The band of the Si-O stretch of OH bonded to Si (mixed with the bend of OH bonded to Si; the lower in wavenumber of 2 such; one mode per cell) at the reacting site after the step O-HfCl3* + H2O → O-HfCl2(OH)* + HCl (earlier: HfCl4 binds at O-H and loses Cl as HCl) on alpha-cristobalite SiO₂ (101) surface carrying 4.9 × 10¹⁴ single silanols/cm² (cell area 1.6 nm²) was studied in GGA-PBEsol (remark: the product may have lower forms), where its mean length of the stretching bonds equals 1.620 Å.
Within harmonic transition-state theory on optB88-vdW//rev-vdW-DF2, the decomposition of *Ru(CH₂CHCHCH₂)(CO)₃ to *Ru(CH₂CHCHCH₂)(CO)₂ and *CO on NH-modified Ru(0001) (NH coverage 7.5 nm⁻²) (surface cell area 1.59 nm²) (remark: the same calculation in rev-vdW-DF2 missed its lab check on clean surfaces' barriers; the layer has a lower arrangement that the search missed; may be too fast, as any rise to the separated fragments isn't counted) is found to have a log10 of the reaction probability per collision from the gas (300 °C, if the layer doesn't block it) of 0.0.
Within r²SCAN on HSE06 geometries, Ba on Hf's site next to S on O's site in monoclinic HfO2 in P21/c (charge +1, spin 1/2, on the O site with 3 Hf at a mean 2.08 Å, about C1 symmetry, nucleus: O with 4 Hf at 2.12 to 2.29 Å and 1 O at 2.44 Å, 2.78 Å from the atom with the most spin) (remark: this charge is never the stable one) is found to have a quadrupole coupling eQVzz/h of ¹⁷O of -1.17 MHz and a net spin on the atom (in its Voronoi cell) of 0.015 electrons.
a shorted capacitor of tetragonal (P42/nmc) Hf0.5Zr0.5O2 (100) between RuAl(110) electrodes (8 cation planes thick, ordered alloy, clamped to the polar phase's lattice, pseudocubic indices, fourfold axis in the plane along the polar phase's long axis, CsCl-type RuAl strained to fit the film, abrupt single-domain model, at the narrower of its two interfaces) was studied in r²SCAN+rVV10 (remark: not checked against measurements), where its areal density of contacts from the film's O to the electrode's Al equals 8.8 per nm², its shortest length of contacts from the film's O to the electrode's Al equals 1.81 Å, its mean length of contacts from the film's O to the electrode's Al equals 1.91 Å, its areal density of contacts from the film's O to the electrode's Ru equals 8.8 per nm², its shortest length of contacts from the film's O to the electrode's Ru equals 2.19 Å and its mean length of contacts from the film's O to the electrode's Ru equals 2.24 Å.
One impact of a neutral 5 eV Cl atom on (2×1)-reconstructed silicon (100) surface with one chlorine atom bonded to each dimer atom (perpendicular incidence, path 1.91 Å from one Si lying 1.2 Å below the top and 0.14 Å from a second Si lying 2.5 Å below the top, slab temperature 0 K, at the time of largest force on the projectile) was studied in PBEsol on r²SCAN geometries (remark: not checked against measurements; one trajectory, not a mean), where its potential energy (relative to the slab at rest and the projectile far away) equals 1.53 eV.
CH₃OH* → CH₃O* + H* on Rh(111) at a MeCp precoverage of 1.9 nm⁻² (surface cell area 1.57 nm²) was studied in r²SCAN+rVV10//rev-vdW-DF2 (remark: the same calculation in rev-vdW-DF2 missed its lab check on clean surfaces' barriers; the slab's lower magnetic state isn't used), where its activation barrier from the adsorbed reactant equals 0.57 eV and its reverse activation barrier from the separately adsorbed products equals 0.88 eV.
Within rev-vdW-DF2//r²SCAN+rVV10, the ligand transfer F* + AlCl(CH3)2 → Cl* + AlF(CH3)2, which hands Cl to a top Ga atom (originally bonded to 3 F and 2 O; already with 1 Cl in place of as many F) on fluorinated β-Ga₂O₃(010) with 11.6×10¹⁴ F/cm² (1.37 nm² surface cell) (remark: not checked against measurements; other bonds change too; the ligand ends on another atom; the surface is metastable, as it has a lower form) is found to have a reaction energy (from the most strongly bound state found to the separated products) of 1.92 eV.
O vacancy near the amorphous ZrO₂/amorphous SiO₂ interface (5.7 Å from interface 2 in a-ZrO₂, coordinated by 3 Zr) was studied in r²SCAN (remark: one site in one model; a lower structure may be missing; the same calculation in HSE06 missed its lab check), where its effective correlation energy U (charge +1) equals 0.10 eV.
Within PBE0-D3(BJ)//ωB97X-D3(BJ), gas-phase ligand exchange between GaF₃ and Ga(CH₃)₃ to form Ga(CH₃)F₂ and Ga(CH₃)₂F (remark: not checked against measurements) is found to have a reaction enthalpy at 298 K of -73.6 kJ/mol.
3C-SiC (space group F-43m) doped with 1.5×10²¹ cm⁻³ Tl occupying 3.12% of the C sites (non-SOC calculation, ordered array of neutral impurities, host at its undoped r2SCAN lattice constants) was studied in TASK on r²SCAN geometries (remark: not checked against measurements; the conduction band edge is ill-defined), where its shift on doping of the lowest level into which the conduction band edge splits (minority spin) equals -0.456 eV, its spectral weight of the lowest level into which the conduction band edge splits (minority spin) equals 30 %, its shift on doping of the second-lowest level into which the conduction band edge splits (minority spin) equals 0.240 eV and its spectral weight of the second-lowest level into which the conduction band edge splits (minority spin) equals 63 %.
Within HSE, a nearest-neighbor C(Al)–Ga(Al) pair in α-Al₂O₃ (lowest-energy configuration for each charge state) (remark: not checked against measurements) is found to have a change in formation energy at a hydrostatic volume change of -1.5% (charge +1, Fermi level at the valence band top) of 121 meV, a change in formation energy at a hydrostatic volume change of +1.5% (charge +1, Fermi level at the valence band top) of -129 meV, a change in formation energy at -2% biaxial strain in the (001) plane (charge +1, Fermi level at the valence band top) of 69 meV, a change in formation energy at +2% biaxial strain in the (001) plane (charge +1, Fermi level at the valence band top) of 74 meV, a change in formation energy at -1% strain under uniaxial stress along [100] in the most favourable orientation (charge +1, Fermi level at the valence band top) of 11 meV and a change in formation energy at +1% strain under uniaxial stress along [100] in the most favourable orientation (charge +1, Fermi level at the valence band top) of 11 meV.
An ordered monolayer of C6H6O (R-OH → RO* + H*, R = phenyl, H* on a surface anion) on bare anatase TiO2(101) (2.58 molecules per nm², 1 per cell) was studied in BEEF-vdW on rev-vdW-DF2 geometries (remark: this kind of calculation missed its lab check; such changes were mostly too negative), where its change in work function on coating (the step in the vacuum level, with no band bending) equals -0.91 eV.
Na on Ge's site in diamond-cubic Ge in Fd-3m (charge -3, Na relaxed off the site, like an interstitial beside a vacancy, no free-carrier scattering, 1e20 defects/cm³) was studied in HSE06 (partly with r²SCAN force constants) + T-matrix and Boltzmann transport (remark: the same calculation in r2SCAN missed its lab check on dopants that give free carriers; from a small supercell, whose images affect the defect strongly; rough, as an atom is too loosely held to be harmonic), where its mean phonon-defect scattering rate from the force-constant change alone (0.5 THz) equals 0.23 ns⁻¹, its mean phonon-defect scattering rate from the force-constant change alone (1 THz) equals 5.4 ns⁻¹, its mean phonon-defect scattering rate from the force-constant change alone (1.5 THz) equals 170 ns⁻¹, its mean phonon-defect scattering rate from the force-constant change alone (2 THz) equals 130 ns⁻¹, its mean phonon-defect scattering rate from the force-constant change alone (3 THz) equals 100 ns⁻¹ and its mean phonon-defect scattering rate from the force-constant change alone (4 THz) equals 170 ns⁻¹.
gaseous Rh(hfac)(cod) (name: (1,5-cyclooctadiene)(hexafluoroacetylacetonato)rhodium) was studied in G0W0@ωB97X-D3(BJ)//ωB97X-D3(BJ) (remark: not checked against measurements), where its binding energy of occupied level 1 (counted from the highest, with levels of like energy grouped) equals 7.9 eV, its binding energy of occupied level 2 (counted from the highest, with levels of like energy grouped) equals 8.7 eV, its binding energy of occupied level 3 (counted from the highest, with levels of like energy grouped) equals 8.7 eV, its binding energy of occupied level 4 (counted from the highest, with levels of like energy grouped) equals 8.9 eV, its binding energy of occupied level 5 (counted from the highest, with levels of like energy grouped) equals 9.7 eV and its binding energy of occupied level 6 (counted from the highest, with levels of like energy grouped) equals 10.0 eV.
An O atom (bonded to 1 H at 0.97 Å, 1 Zn at 2.04 Å and 2 In at 2.12 to 2.32 Å; bonded to the added H; 5.4 Å into the amorphous InGaZnO4 from the interface) at interstitial H (charge +1; 5.8 Å into the amorphous InGaZnO4 from the interface) in a stack of amorphous HfO₂ on an amorphous InGaZnO₄ substrate was studied in HSE06 ΔSCF (remark: atoms' shifts narrowly missed their lab check; one small model of the interface), where its core-level O 1s binding-energy shift (relative to the same atom without the defect) equals 2.70 eV.
Within GGA-PBEsol, a single Rh adatom at a densely packed step edge of V(110) (remark: the same calculation in r2SCAN+rVV10 missed its lab check on barriers; the adatom is metastable, as it's lower once it enters or rearranges the surface) is found to have a hopping barrier on the upper terrace of 0.348 eV, a hopping barrier along the step's foot of 0.377 eV, a barrier for descending the step by a hop, from its upper edge of 1.442 eV, a Ehrlich-Schwoebel barrier by a hop (descent saddle less terrace saddle) of 1.212 eV, a barrier for descending the step by exchange, from its upper edge of 0.382 eV and a Ehrlich-Schwoebel barrier by exchange (descent saddle less terrace saddle) of 0.151 eV.
A Mo atom (in Cl2MoO2; bonded to 2 O and 2 Cl, and to 2 F of the surface) of reacted MoO2Cl2 (turned into Cl2FMoO2 (with F from the slab, on F and Ga)) on GaN(10-10), with one F on each top Ga and one H on each top N (coverage 1.01 per nm²) was studied in r²SCAN on r²SCAN+rVV10 geometries (remark: other products may be lower), where its Bader charge of Mo (ground state) equals 2.67 e.
Within LAK on r²SCAN geometries, a Zn atom (neighbours O at 2.03, 2.04, 2.18 and 2.44 Å; H at 1.63 Å; nearest metal Zn at 3.00 Å; 1.63 Å from the defect) at two interstitial H from a split H2 (charge 0; as one H on metal and a hydroxyl; the metals nearest to either H are Zn at 1.6 Å, Zn at 2.3 Å, Zn at 2.4 Å, Zn at 2.4 Å and Zn at 2.6 Å) in amorphous In-Zn mixed oxide with a molar In-to-Zn ratio of 1:3 (remark: such values missed their lab check; a learned potential made the glass) is found to have a quadrupole coupling C_Q of ⁶⁷Zn of -26.9 MHz and a field-gradient asymmetry η of 0.86.
Within ωB97M-V/C-PCM//B3LYP-D4, the aqueous cleavage of the Ti-N bond of TiF3-NHTi(OH)3 (a cluster model of the oxidised surface of a nitride of Ti) by HF (3 further explicit waters, etchant at 1 mol/L, a path on which the metal first binds the new group) (remark: this method missed its lab check; includes the metal's uptake of water; the metal may hold too few waters; forms with a further bridge, which can be much lower, were left out) is found to have a Gibbs energy of the reactant complex relative to the separated reactants (25 °C) of -78.3 kJ/mol, a Gibbs energy of the first transition state relative to the separated reactants (Ti-F forms and H transfer, 25 °C) of -62.4 kJ/mol, a Gibbs energy of the intermediate relative to the separated reactants (with the bond whole and a new group other than water on the metal, 25 °C) of -120.5 kJ/mol, a Gibbs energy of the second transition state relative to the separated reactants (Ti-N breaks, 25 °C) of -88.7 kJ/mol and a Gibbs energy of the product complex relative to the separated reactants (25 °C) of -169.9 kJ/mol.
Within GGA-PBEsol, the antipolar Pbca phase of ZrO₂ with Al substituted on 12.5% of the cation sites and 3.12% of the O sites vacant for charge compensation (epitaxially strained to the (111) plane of the polar phase at -2% biaxial strain, in its own lowest-energy orientation, single Zr₂₈Al₄O₆₂ SQS) (remark: not checked against measurements) is found to have a shortest edge of the pseudocubic cell of 4.970 Å, a middle edge of the pseudocubic cell of 5.031 Å and a longest edge of the pseudocubic cell of 5.153 Å.
The N(O) defect in cubic Y₂O₃ (overall spin moment 1 μB when the defect charge is +2, 0 μB when it is +1) was studied in HSE (remark: one charge is never the lowest (negative U); the spin is unsure), where its transition level above valence band (+2/+1) equals 2.06 eV and its transition level below conduction band (+2/+1) equals 3.60 eV.
Within HISS, oxygen vacancy in low-density amorphous InGaZnO₄ (4.75 g/cm³) (168-atom supercell, sample 7, EF at the CBM, referenced to ½O₂) (remark: a learned potential made the glass; not checked against measurements) is found to have a formation energy at the most stable site (charge 0) of 2.59 eV.
Within RPBE, cubic ZrN in Fm-3m (biaxial tension, εxx = εyy, σzz = 0, z ⊥ (111)) (remark: not checked against measurements; in r2SCAN an instability sets in before the peak) is found to have an ideal biaxial strength (first peak of the true stress) of 42.2 GPa and an engineering biaxial strain at the peak stress of 18 %.
Within r²SCAN+rVV10//rev-vdW-DF2, the reaction Al(dmap)Cl₂* → AlCl₂* + dmap* on Al-terminated Ni₂Al₃(10-11) (dmap: 1-dimethylamino-2-propoxide) (remark: the same calculation in rev-vdW-DF2 missed its lab check; DFT didn't follow the whole path) is found to have an activation barrier from the adsorbed reactant of 1.36 eV and an energy of the transition state relative to the gas-phase reactant of -0.84 eV.